Calculated properties

* WRh₃ (space group P6₃/mmc, No. 194): r2SCAN meta-GGA resistivity from phonons at 300 K (in the basal plane) 23.14 μΩ cm, resistivity from phonons at 300 K (along c) 19.04 μΩ cm, electron-phonon coupling constant λ 0.412, electrons' mean free path at 300 K 6.519 nm
* NbTiN (space group P31m, No. 157), lattice fixed to that of NbVN: DFT (PBEsol) resistivity from phonons at 300 K (in the basal plane) 52.91 μΩ cm, resistivity from phonons at 300 K (along c) 44.23 μΩ cm, electron-phonon coupling constant λ 0.235, electrons' mean free path at 300 K 6.268 nm
* In2AlNSb2 (space group P3m1): r2SCAN meta-GGA (remark: doubtful) resistivity from phonons at 300 K (in the basal plane) 88.35 μΩ cm, resistivity from phonons at 300 K (along c) 168.0 μΩ cm, electron-phonon coupling constant λ 0.366, electrons' mean free path at 300 K 6.317 nm
* Sr3Zn (space group P4/mmm): r2SCAN meta-GGA resistivity from phonons at 300 K (in the basal plane) 28.73 μΩ cm, resistivity from phonons at 300 K (along c) 19.37 μΩ cm, electron-phonon coupling constant λ 0.242, electrons' mean free path at 300 K 11.21 nm
* Ru7Al (space group P-6m2): r2SCAN meta-GGA resistivity from phonons at 300 K (in the basal plane) 10.13 μΩ cm, resistivity from phonons at 300 K (along c) 27.68 μΩ cm, electron-phonon coupling constant λ 0.473, electrons' mean free path at 300 K 7.130 nm
* TiCoSi (space group P6₃mc, No. 186): r2SCAN meta-GGA resistivity from phonons at 300 K (in the basal plane) 74.99 μΩ cm, resistivity from phonons at 300 K (along c) 76.83 μΩ cm, electron-phonon coupling constant λ 0.802, electrons' mean free path at 300 K 2.509 nm
* BaSn₃Pd (space group I4mm, No. 107): DFT (PBEsol) resistivity from phonons at 300 K (in the basal plane) 16.39 μΩ cm, resistivity from phonons at 300 K (along c) 26.34 μΩ cm, electron-phonon coupling constant λ 0.332, electrons' mean free path at 300 K 10.79 nm
* ZrNi₂P₂ (space group I4/mmm, No. 139): DFT (PBEsol) resistivity from phonons at 300 K (in the basal plane) 40.73 μΩ cm, resistivity from phonons at 300 K (along c) 41.24 μΩ cm, electron-phonon coupling constant λ 0.812, electrons' mean free path at 300 K 4.721 nm